First-principles data

formula	symmetry	system	functional	result
BiLaRb2S2Te2	No. 10	-	r2SCAN	formation energy per atom -1.36 eV/atom
Ca4MgSe5	No. 166	-	PBEsol	lowest optical phonon frequency at Γ (imaginary shown as negative) 59.10 cm-1; average electronic part of the relative permittivity 6.029; average lattice thermal conductivity at 300 K 6.705 W/(m·K); κ_L perpendicular to c at 300 K 6.440 W/(m·K); κ_L along the c axis at 300 K 7.236 W/(m·K); average lattice thermal conductivity of the isotopically pure crystal at 300 K 7.053 W/(m·K)
Cu2HgS4Si	No. 121	-	PET-OMAD-S (machine-learned potential)	bulk modulus 81 GPa
O4Sn3	No. 55	lattice parameters set to Pb3O4 values	HSE06	theoretical direct gap E_g,dir 2.328 eV